DFT results

* hexagonal SiC (space group #186), He interstitial at the C-core 90° basal Shockley partial dislocation, 4H polytype, Burgers vector 1/3⟨1-100⟩, line along ⟨11-20⟩, glide plane (0001), core structure: glide set, with the double-period reconstruction, one defect per 12.3 Å of line: dielectric-dependent r2SCAN hybrid on r2SCAN geometries (remark: the same calculation in r2SCAN missed its lab check in Si) dislocation binding energy of the defect with charge 0, positive if attractive 0.63 eV
* cubic GaAs (space group #216), O_As at the As core of the perfect 60° dislocation, Burgers vector 1/2⟨110⟩, line along ⟨110⟩, glide plane (111), core structure: glide set, with a 5/7 ring and a single period, one defect per 16.0 Å of line: HSE06 on r2SCAN geometries (remark: the same calculation in r2SCAN missed its lab check in Si; the core shifts or is rebuilt, so it depends on the defects' spacing; includes the potential of a charged line, which depends on the cell) Eb to the dislocation (Eb > 0 attractive), EF − E_VBM = 0.17 eV 1.86 eV, Eb to the dislocation (Eb > 0 attractive), EF − E_VBM = 1.08 eV 2.06 eV
* Ge (space group Fd-3m), S on Ge's site at the 90° Shockley partial, Burgers vector 1/6⟨112⟩, line along ⟨110⟩, glide plane (111), core structure: glide set, with the double-period reconstruction, one defect per 16.1 Å of line: r2SCAN (remark: this method missed its lab check in Si) binding energy to the dislocation (positive = attractive) for a mid-gap Fermi level, charge state 0 at the core and +1 in the bulk 1.42 eV, dislocation binding energy of the defect with charge 0, positive if attractive 1.55 eV
* cubic InP (space group #216), N_P substitutional defect at a 90° Shockley partial with In core, Burgers vector 1/6⟨112⟩, line along ⟨110⟩, glide plane (111), core structure: glide set, with the double-period reconstruction, one defect per 16.7 Å of line: r2SCAN (remark: this method missed its lab check in Si) Eb to the dislocation (Eb > 0 attractive), EF − E_VBM = 0.54 eV 0.44 eV, Eb to the dislocation (Eb > 0 attractive), EF − E_VBM = 1.03 eV 0.43 eV